First-principles data

Q: What does r2SCAN give for Cr3Mn2ZnSi9 (#107)?
A: The magnetic moment is 0.00 μB per atom.

Task: estimate the PBEsol result for BaNiS2 (#129).
Answer: magnetic moment 0.00 μB per atom

Q: What does r2SCAN give for ThUB24 (#123)?
A: The magnetic moment is 0.00 μB per atom.

Task: estimate the vdW-DF-cx result for LiSbTeO6 (#146).
Answer: magnetic moment 0.00 μB per atom

Q: What does r²SCAN+rVV10 give for VO2F (#62)?
A: The magnetic moment is 0.00 μB per atom.

Q: What does PBE give for ScMgIn4 (#123)?
A: The magnetic moment is 0.00 μB per atom.

Task: estimate the r2SCAN result for Rb2Pb2O3 (#199).
Answer: magnetic moment 0.00 μB per atom

Task: estimate the r2SCAN result for La6CdIn (#155).
Answer: magnetic moment 0.00 μB per atom

Q: What does r2SCAN give for AgS (#194)?
A: The magnetic moment is 0.00 μB per atom.

Q: What does r2SCAN give for AlTiO3I (#148)?
A: The magnetic moment is 0.00 μB per atom.

Q: What does r²SCAN+rVV10 give for BaSrTa2O7 (Immm)?
A: The magnetic moment is 0.00 μB per atom.

Q: What does r²SCAN+D4 give for C4H5O2N3 (#1)?
A: The magnetic moment is 0.00 μB per atom.